| crystal | symmetry | case | functional | result |
|---|---|---|---|---|
| ordered Ge1.5Si1.5N4 | C2 | +1.2% uniaxial strain along [001] | LDA | cell volume per atom 10.3 A^3/atom |
| ordered Hf0.375Ti0.625N | Pmmm | -0.8% uniaxial strain along [100] | PBE | density of states within about 0.4 eV of the Fermi energy 0.417 states/eV per atom; strain energy per atom 1.260 meV/atom; uniaxial stress σ (positive in tension) -4.619 GPa |
| CuS2 (copper disulphide) | Pnnm | - | PBE | density of states within about 0.2 eV of the Fermi energy 0.444 states/eV per atom |
| yttrium indium gallium phosphide YInGaP3 | C2/m | - | PBEsol | ⟨d⟩ from the P site to its 6 NNs 2.715 Å |